IrTiCaO6 (space group P-31c, trigonal) was studied in HSE06 hybrid DFT, where its calculated band gap equals 2.00 eV. K2Ni(H2P2O7)2·2H2O (space group P-1, triclinic) was studied in r²SCAN+U, where its effective density of states at the valence band edge at 300 K equals 6.7e+20 cm⁻³, its splitting between the top valence band and the next same-spin band equals 0.06 eV and its depth of the opposite-spin valence-band top below the VBM equals 0.02 eV.